First-principles data

Zr2MnNiPt2Sb3 in Imm2 by r²SCAN -> volume 20.5 Å³/atom